Calculated properties

Formula  Space group  Functional  E_form [eV atom⁻¹]  observed
A15 Nb₃Ir  -  vdW-DF-cx  -0.4  -
BeBr₂  Ibam  SCAN  -1.1  formation enthalpy -369.7 kJ/mol (298 K)